{"formula": "reaction Rh(C2H4)2(acac)* → Rh(C2H4)(acac)* + C2H4* on Rh(211) precovered with 4.5 Si per nm²", "case": "1.78 nm² cell, acac: acetylacetonate", "xc": "harmonic transition-state theory on optB88-vdW//rev-vdW-DF2", "remark": "the same calculation in rev-vdW-DF2 missed its lab check on clean surfaces' barriers; may be too fast, as any rise to the separated fragments isn't counted", "log10 k_fwd (s⁻¹) at 200 °C": 4.8, "log10 k_fwd (s⁻¹) at 300 °C": 6.3, "log10 k_fwd (s⁻¹) at 400 °C": 7.3, "log10 of the reactive sticking coefficient at 300 °C": 0.0}
{"formula": "bond cleavage in Si₂Cl₆* yielding SiCl₂SiCl₃* and Cl* on the Co/Si-terminated (100) facet of CoSi decorated with Si adatoms at 13.7 nm⁻²", "case": "supercell area of 1.17 nm²", "xc": "harmonic transition-state theory on RPBE//rev-vdW-DF2", "remark": "may be too fast, as any rise to the separated fragments isn't counted; the reactant is unbound in this method, so this means little", "log10 k_fwd (s⁻¹) at 200 °C": 2.7, "log10 k_fwd (s⁻¹) at 300 °C": 4.3, "log10 k_fwd (s⁻¹) at 400 °C": 5.5}
{"formula": "the reaction Si2H6* → 2 SiH3* on Ni/Si-terminated NiSi(111) precovered with 1.9 acac per nm²", "case": "1.54 nm² cell, acac: acetylacetonate", "xc": "harmonic transition-state theory on r2SCAN+rVV10//rev-vdW-DF2", "remark": "the same calculation in rev-vdW-DF2 missed its lab check on clean surfaces' barriers; the path may rise further; only an estimate, as no saddle converged", "log10 k_fwd (s⁻¹) at 200 °C": 7.1, "log10 k_fwd (s⁻¹) at 300 °C": 7.6, "log10 k_fwd (s⁻¹) at 400 °C": 8.0, "log10 k_b (s⁻¹ per site, unit coverages) at 300 °C": -3.2, "log10 of the reactive uptake coefficient at 300 °C, excluding site blocking by the layer": -3.8}
{"formula": "CH₃CH₂CHC* → CH₃CHCHC* + H* on the Mo/Si-terminated (110) surface of tetragonal MoSi₂", "xc": "harmonic transition-state theory on RPBE//rev-vdW-DF2", "log10 k_fwd (s⁻¹) at 200 °C": 4.1, "log10 k_fwd (s⁻¹) at 300 °C": 5.6, "log10 k_fwd (s⁻¹) at 400 °C": 6.6, "log10 k_b (s⁻¹ per site, unit coverages) at 300 °C": 6.6}
{"formula": "the reaction CH3F* → CH3* + F* on Si-terminated ZrSi2(021) (axes c < a < b)", "xc": "harmonic transition-state theory on r2SCAN+rVV10//rev-vdW-DF2", "remark": "the same calculation in rev-vdW-DF2 missed its lab check on barriers; a structure isn't fully relaxed", "log10 k_fwd (s⁻¹) at 200 °C": 5.6, "log10 k_fwd (s⁻¹) at 300 °C": 7.0, "log10 k_fwd (s⁻¹) at 400 °C": 8.0, "log10 k_b (s⁻¹ per site, unit coverages) at 300 °C": -17.8, "log10 of the reactive sticking coefficient at 300 °C": -5.0}
{"formula": "reaction IrCp(CO)2* + O* → Ir(CO)2* + cyclo[CH(O)CHCHCHCH]* on Ir(111) precovered with 5.0 O per nm²", "case": "supercell area of 1.61 nm²", "xc": "harmonic transition-state theory on optB88-vdW//rev-vdW-DF2", "remark": "the same calculation in rev-vdW-DF2 missed its lab check on clean surfaces' barriers; an adsorbate's ring lies on the surface, and has nearly left its metal; the barrier may be too low, as DFT didn't follow the whole path; DFT didn't follow the whole path; may be too fast, as any rise to the separated fragments isn't counted", "200 °C forward rate constant per site at unit coverages, log10(k/s⁻¹)": 0.5, "300 °C forward rate constant per site at unit coverages, log10(k/s⁻¹)": 2.8, "400 °C forward rate constant per site at unit coverages, log10(k/s⁻¹)": 4.5}
{"formula": "elementary step H₂(ads) + Cl(ads) → HCl(ads) + H(ads) on Al/Ir-terminated IrAl(110) at a precoverage of 7.8 Cl nm⁻²", "case": "supercell area of 1.02 nm²", "xc": "harmonic transition-state theory on optB88-vdW//rev-vdW-DF2", "remark": "the same calculation in rev-vdW-DF2 missed its lab check on clean surfaces' barriers; the layer rearranges into a higher form than its reference, and a lower one may exist", "200 °C forward rate constant per site at unit coverages, log10(k/s⁻¹)": -2.1, "300 °C forward rate constant per site at unit coverages, log10(k/s⁻¹)": -0.2, "400 °C forward rate constant per site at unit coverages, log10(k/s⁻¹)": 1.1, "log10 k_b (s⁻¹ per site, unit coverages) at 300 °C": -1.7}
{"formula": "reaction Al(hfac)(CH3)* → Al(CH3)* + hfac* on Al/Cu-terminated η2-CuAl(001) (axes b < c < a)", "case": "hfac: hexafluoroacetylacetonate", "xc": "harmonic transition-state theory on RPBE//rev-vdW-DF2", "remark": "a lower path, on which other bonds change too, may exist", "log10 k_fwd (s⁻¹) at 200 °C": -5.1, "log10 k_fwd (s⁻¹) at 300 °C": -1.8, "log10 k_fwd (s⁻¹) at 400 °C": 0.6, "log10 k_b (s⁻¹ per site, unit coverages) at 300 °C": 4.3}
{"formula": "cleavage of H₂O* into OH* and H* on the (0001) face of ruthenium predosed with 1.9 chd per square nanometre", "case": "1.59 nm² cell, chd: 1,3-cyclohexadiene", "xc": "harmonic transition-state theory on optB88-vdW//rev-vdW-DF2", "remark": "the same calculation in rev-vdW-DF2 missed its lab check on clean surfaces' barriers", "log10 k_fwd (s⁻¹) at 200 °C": 7.8, "log10 k_fwd (s⁻¹) at 300 °C": 8.7, "log10 k_fwd (s⁻¹) at 400 °C": 9.3, "log10 k_b (s⁻¹ per site, unit coverages) at 300 °C": 3.4}
{"formula": "bond-breaking step that turns adsorbed Hf(NH₂)F₃ into adsorbed Hf(NH₂)F₂ plus fluorine adatom on Hf/N-terminated HfN(100)", "xc": "harmonic transition-state theory on rev-vdW-DF2", "remark": "this method missed its lab check on barriers", "log10 k_fwd (s⁻¹) at 200 °C": -0.5, "log10 k_fwd (s⁻¹) at 300 °C": 1.9, "log10 k_fwd (s⁻¹) at 400 °C": 3.6, "log10 k_b (s⁻¹ per site, unit coverages) at 300 °C": 5.9}
{"formula": "CHCHCHCHCHC* → CHCCHCHCHC* + H* on Pt(111)", "xc": "harmonic transition-state theory on optB88-vdW//rev-vdW-DF2", "remark": "the same calculation in rev-vdW-DF2 missed its lab check on barriers", "log10 k_fwd (s⁻¹) at 200 °C": 6.8, "log10 k_fwd (s⁻¹) at 300 °C": 8.1, "log10 k_fwd (s⁻¹) at 400 °C": 9.0, "log10 k_b (s⁻¹ per site, unit coverages) at 300 °C": 4.3}
{"formula": "the reaction Ti(N(CH3)2)3(Cp)* → Ti(cyclo[CCHCHCHCH])(N(CH3)2)3* + H* on Si/Ti-terminated C54-TiSi2(131) (axes a < b < c)", "xc": "harmonic transition-state theory on optB88-vdW//rev-vdW-DF2", "remark": "the same calculation in rev-vdW-DF2 missed its lab check on barriers; an adsorbate's ring lies on the surface, and has nearly left its metal; the barrier may be too low, as DFT didn't follow the whole path", "log10 k_fwd (s⁻¹) at 200 °C": 11.6, "log10 k_fwd (s⁻¹) at 300 °C": 11.7, "log10 k_fwd (s⁻¹) at 400 °C": 11.8, "log10 k_b (s⁻¹ per site, unit coverages) at 300 °C": 7.2}
{"formula": "the reaction CH3CH(CH3)NC(CH2)NCH(CH3)CH3* → CH3CH(CH3)NC(CH)NCH(CH3)CH3* + H* on Co/Si-terminated CoSi2(110)", "xc": "harmonic transition-state theory on rev-vdW-DF2", "remark": "this method missed its lab check on barriers", "log10 k_fwd (s⁻¹) at 200 °C": 7.4, "log10 k_fwd (s⁻¹) at 300 °C": 8.4, "log10 k_fwd (s⁻¹) at 400 °C": 9.1, "log10 k_b (s⁻¹ per site, unit coverages) at 300 °C": 6.4}
{"formula": "reaction Cu(hfac)(vtms)* → Cu(hfac)* + vtms* on Al-terminated θ-CuAl2(001) precovered with 21.9 Cu per nm²", "case": "1.83 nm² cell, hfac: hexafluoroacetylacetonate, vtms: vinyltrimethylsilane, SiC5H12", "xc": "harmonic transition-state theory on r2SCAN+rVV10//rev-vdW-DF2", "remark": "the same calculation in rev-vdW-DF2 missed its lab check on clean surfaces' barriers; the surface itself rearranges; the layer rearranges into a lower form than its reference; it may split as it lands; counts from the reactant's rearranged layer; the layer is metastable; may be too fast, as any rise to the separated fragments isn't counted", "log10 k_fwd (s⁻¹) at 200 °C": 10.7, "log10 k_fwd (s⁻¹) at 300 °C": 11.0, "log10 k_fwd (s⁻¹) at 400 °C": 11.2}
{"formula": "reaction H2* + I* → HI* + H* on Sc/Si-terminated ScSi(010) (axes c < a < b)", "xc": "harmonic transition-state theory on optB88-vdW//rev-vdW-DF2", "remark": "the same calculation in rev-vdW-DF2 missed its lab check on barriers", "200 °C forward rate constant per site at unit coverages, log10(k/s⁻¹)": -8.5, "300 °C forward rate constant per site at unit coverages, log10(k/s⁻¹)": -5.0, "400 °C forward rate constant per site at unit coverages, log10(k/s⁻¹)": -2.6, "log10 k_b (s⁻¹ per site, unit coverages) at 300 °C": 12.1}
{"formula": "reaction ZrCpCl* → ZrCl* + (Cp)* on Al-terminated D023-ZrAl3(110)", "xc": "harmonic transition-state theory on optB88-vdW//rev-vdW-DF2", "remark": "the same calculation in rev-vdW-DF2 missed its lab check on barriers; a much lower path may exist; DFT didn't follow the whole path", "log10 k_fwd (s⁻¹) at 200 °C": -3.8, "log10 k_fwd (s⁻¹) at 300 °C": -0.8, "log10 k_fwd (s⁻¹) at 400 °C": 1.4, "log10 k_b (s⁻¹ per site, unit coverages) at 300 °C": 7.6}
{"formula": "dissociation of adsorbed Mo(cyclo[CCHCHCHCH])(CO)₂(NO) into Mo(CO)₂(NO)* and cyclo[CCHCHCHCH]* on Mo(321)", "xc": "harmonic transition-state theory on r2SCAN+rVV10//rev-vdW-DF2", "remark": "the same calculation in rev-vdW-DF2 missed its lab check on barriers; an adsorbate's ring lies on the surface, and has nearly left its metal", "log10 k_fwd (s⁻¹) at 200 °C": -1.4, "log10 k_fwd (s⁻¹) at 300 °C": 1.1, "log10 k_fwd (s⁻¹) at 400 °C": 2.9}
{"formula": "F–H bond cleavage in adsorbed HF, leaving F* and H*, on Ni₂Al₃(101̄1) with Al termination", "xc": "harmonic transition-state theory on r2SCAN+rVV10//rev-vdW-DF2", "remark": "the same calculation in rev-vdW-DF2 missed its lab check on barriers", "log10 k_fwd (s⁻¹) at 200 °C": 12.5, "log10 k_fwd (s⁻¹) at 300 °C": 12.4, "log10 k_fwd (s⁻¹) at 400 °C": 12.4, "log10 k_b (s⁻¹ per site, unit coverages) at 300 °C": -7.1, "log10 of the reactive sticking coefficient at 300 °C": 0.0}
{"formula": "reaction CH* → C* + H* on Al-terminated Al3Ti(110) precovered with 10.7 C per nm²", "case": "supercell area of 1.4 nm²", "xc": "harmonic transition-state theory on optB88-vdW//rev-vdW-DF2", "remark": "the same calculation in rev-vdW-DF2 missed its lab check on clean surfaces' barriers; the surface itself rearranges; the layer rearranges into a lower form than its reference; an adsorbed state may be short-lived; the layer has a lower arrangement that the search missed; counts from the reactant's rearranged layer; may include a further rebuilding of the surface", "log10 k_fwd (s⁻¹) at 200 °C": 0.0, "log10 k_fwd (s⁻¹) at 300 °C": 2.3, "log10 k_fwd (s⁻¹) at 400 °C": 3.9}
{"formula": "the reaction HfCpCl3* → Hf(cyclo[CCHCHCHCH])Cl3* + H* on Si-terminated HfSi(210) (axes b < c < a)", "xc": "harmonic transition-state theory on optB88-vdW//rev-vdW-DF2", "remark": "the same calculation in rev-vdW-DF2 missed its lab check on barriers; the barrier may be too low, as DFT didn't follow the whole path", "log10 k_fwd (s⁻¹) at 200 °C": 4.8, "log10 k_fwd (s⁻¹) at 300 °C": 6.3, "log10 k_fwd (s⁻¹) at 400 °C": 7.3, "log10 of the reactive sticking coefficient at 300 °C": 0.0}
{"formula": "step SiH₂I₂* → SiH₂I* + I* on Cl-precovered CsCl-type RuSi(110) (Ru/Si termination, 7.2 Cl nm⁻²)", "case": "supercell area of 0.97 nm²", "xc": "harmonic transition-state theory on optB88-vdW//rev-vdW-DF2", "remark": "the same calculation in rev-vdW-DF2 missed its lab check on clean surfaces' barriers; the layer rearranges into a higher form than its reference, and a lower one may exist; an adsorbed state may be short-lived; the surface itself rearranges; only an estimate, as no saddle converged", "log10 k_fwd (s⁻¹) at 200 °C": 8.5, "log10 k_fwd (s⁻¹) at 300 °C": 9.1, "log10 k_fwd (s⁻¹) at 400 °C": 9.6}
{"formula": "elementary step Ti(CH₃)₂* + H* → Ti(CH₃)* + CH₄* on Si/Ti-terminated Ti₅Si₃(0001)", "xc": "harmonic transition-state theory on optB88-vdW//rev-vdW-DF2", "remark": "the same calculation in rev-vdW-DF2 missed its lab check on barriers; the program warned about an electronic state; only an estimate, as no saddle converged", "200 °C forward rate constant per site at unit coverages, log10(k/s⁻¹)": -6.8, "300 °C forward rate constant per site at unit coverages, log10(k/s⁻¹)": -3.2, "400 °C forward rate constant per site at unit coverages, log10(k/s⁻¹)": -0.7, "log10 k_b (s⁻¹ per site, unit coverages) at 300 °C": 7.3}
{"formula": "reaction Mo(PF₃)* → Mo* + PF₃* on Mo/N-terminated β-Mo₂N(001)", "xc": "harmonic transition-state theory on optB88-vdW//rev-vdW-DF2", "remark": "the same calculation in rev-vdW-DF2 missed its lab check on barriers; further bonds break past the saddle", "log10 k_fwd (s⁻¹) at 200 °C": 10.1, "log10 k_fwd (s⁻¹) at 300 °C": 10.4, "log10 k_fwd (s⁻¹) at 400 °C": 10.6, "log10 k_b (s⁻¹ per site, unit coverages) at 300 °C": 12.6}
{"formula": "reaction Al(CH3CH(CH2)CH3)3* → Al(CH3CH(CH2)CH3)2* + CH3CH(CH2)CH3* on Al/Ni-terminated NiAl(110) precovered with 1.2 iPr-amd per nm²", "case": "1.64 nm² cell, iPr-amd: N,N'-diisopropylacetamidinate", "xc": "harmonic transition-state theory on rev-vdW-DF2", "remark": "this method missed its lab check on clean surfaces' barriers; it may split as it lands; getting through the layer probably has a higher barrier; may be too fast, as any rise to the separated fragments isn't counted", "log10 k_fwd (s⁻¹) at 200 °C": 6.6, "log10 k_fwd (s⁻¹) at 300 °C": 7.2, "log10 k_fwd (s⁻¹) at 400 °C": 7.6}